First-principles data

α-cristobalite SiO2(101) with 4.9 Si-H per nm², etch step (*O)3SiH + H2O(g) → (*O)3Si(OH) + H2(g) (H2O replacing H), periodic slab with a lateral area of 1.63 nm²; HSE06-D3(BJ)//r²SCAN+rVV10; computed band gap of the thin slab before the reaction step, including surface states: 8.43 eV; E_HOMO (slab, before reaction, vs. vacuum): -8.94 eV; slab LUMO energy vs. vacuum before the reaction step: -0.51 eV; computed HOMO–LUMO gap of the thin slab at the transition state, including surface states: 7.35 eV; computed E_LUMO − E_HOMO of the reacted thin slab (surface states counted, any gas product removed): 8.19 eV; highest occupied orbital energy ε_HOMO of the slab relative to E_vac (post-step, any volatile product removed): -8.90 eV
Si(100)(2×1) with two F atoms per dimer (one on each Si), etch step (*Ge)(*Si)(*SiF)SiF + HF(g) → (*Ge)(*SiF)SiF2 + *SiH (HF breaking the Si-Si back bond; Ge in place of one of the site's Si neighbours), periodic slab with a lateral area of 1.18 nm²; HSE06-D3(BJ)//r²SCAN+rVV10 (remark: its k-points omit Γ, so the gap may be too wide); computed band gap of the thin slab before the reaction step, including surface states: 1.88 eV; E_HOMO (slab, before reaction, vs. vacuum): -7.10 eV; slab LUMO energy vs. vacuum before the reaction step: -5.21 eV; computed HOMO–LUMO gap of the thin slab at the transition state, including surface states: 1.76 eV; computed band gap of the thin slab with adsorbed products, including surface states: 1.99 eV